Crystal  Space group  System  Method  Remark  Result  observed
zinc sulfide  Cm  $\mathrm{Co_{Zn}}$ center (site 2 of 5), substitution level 1/15  r2SCAN  -  computed largest gap near E$_F$ 1.781 eV; computed occupied-unoccupied gap 1.781 eV  undoped ZnS (zincblende, F-43m): band gap = 3.54 eV (300 K, direct)
Li$_6$S$_2$Se  C2/m  $\mathrm{As_{S}}$ center, substitution level 1/8  PBEsol+D3(BJ)  doubtful: it includes the strain energy of another functional's geometry  ΔE$_{sub}$ 3.78 eV  -
ordered TlBr$_{0.6}$I$_{0.4}$  C2/m  -  r2SCAN  -  computed largest gap near E$_F$ 2.436 eV; computed occupied-unoccupied gap 2.436 eV  -
(001)-oriented tetragonal YLF surface  -  film thickness 5.3 Å  HSE06  -  ionization potential (IP) 10.31 eV  -
(010)-oriented TiMo$_2$NbC$_4$ surface  C2/m  film thickness 6.1 Å  HSE06  -  computed E$_g$ 0.00 eV  -
Sb2AsS2  C2/m  -  rev-vdW-DF2  -  computed E$_g$ 0.00 eV  -
Zr$_3$Zn$_4$Se  I4/mcm  $\mathrm{Fe_{Zn}}$ center, substitution level 1/16  r2SCAN  doubtful  ΔE$_{sub}$ 0.86 eV  -
Au$_3$Ag$_2$Bi$_3$  P6$_3$/mcm  -  PBEsol  -  near-Fermi-level density of states (DOS, window half-width ≈ 0.4 eV) 0.371 states/eV per atom  -
CaLa2Zn  P4/mmm  neutral La vacancy, 32-atom cell, from the pure elements  MACE-MPA-0 (machine-learned potential)  -  E$_f$ 1.40 eV  -
K$_2$AuBr$_5$  C2/m  -  mBEEF  doubtful  hole effective mass (harmonic mean over directions) 0.483 m₀  -
HfRhPtAl  I$\bar{4}$m2  $\mathrm{Ta_{Hf}}$ center, substitution level 1/8  r2SCAN  -  near-Fermi-level density of states (DOS, window half-width ≈ 0.4 eV) 0.420 states/eV per atom  -
AgCu2Al  Pmmn  (100) surface, 12.9 Å film  HSE06  -  computed E$_g$ 0.00 eV  -